Calculated properties

crystal; space group; system; theory; remark; result
quartz (SiO2); P3221; substitutional Br on the O site, net spin 0 μB at charge +1 and 1 μB at charge 0; HISS + one-dimensional multiphonon theory with HSE06 coupling; "one vibration describes it poorly; from an extrapolated curve; other routes probably dominate; near or past the s-wave limit, so it only shows fast capture; such values missed their lab check badly, and real capture can be far faster"; electron trapping cross-section at 300 K, direct multiphonon mechanism, trap charge +1 before capture 6.5e-16 cm²
monoclinic HfO2; P21/c; substitutional Mn on the Hf site, net spin 4 μB at charge -1 and 5 μB at charge -2; HSE06 + one-dimensional multiphonon theory; such values missed their lab check badly, and real capture can be far faster; "electron trapping cross-section at 300 K, direct multiphonon mechanism, trap charge -1 before capture 1.1e-20 cm²; electron trapping cross-section at 150 K, direct multiphonon mechanism, trap charge -1 before capture 7.9e-22 cm²; electron trapping cross-section at 450 K, direct multiphonon mechanism, trap charge -1 before capture 6.5e-20 cm²; electron capture coefficient Cn at 300 K by direct multiphonon capture, initial charge state -1 1e-13 cm³/s; activation energy of the electron capture cross-section near 300 K, charge state -1 0.11 eV"
InGaZnO4; P2/m; substitutional vanadium on the Ga site, with its cations ordered, net spin 0 μB at charge +2 and 1 μB at charge +1; r2SCAN + one-dimensional multiphonon theory with HSE06 coupling; "from an extrapolated curve; other routes probably dominate; such values missed their lab check badly, and real capture can be far faster"; electron trapping cross-section at 300 K, direct multiphonon mechanism, trap charge +2 before capture 1.1e-18 cm²
3C-SiC; F-43m; Ni on Si's site, net spin 2 μB at charge 0 and 3 μB at charge -1; HISS + one-dimensional multiphonon theory with HSE06 coupling; "from an extrapolated curve; other routes probably dominate; such values missed their lab check badly, and real capture can be far faster"; direct NMP hole capture cross section, 300 K, charge state -1 4.5e-17 cm²